## Pb2GeSi (space group Pmm2)
r²SCAN+SOC results
electronic DOS in a window of about ±0.4 eV centered on the Fermi energy: 0.356 states/eV per atom

## Al6PAs4Sb (space group P3m1, No. 156), Si(As) (site 3 of 4), 1 in 16
PW91 results
remark: doubtful: it includes the strain energy of another functional's geometry
energy of substitution: 1.78 eV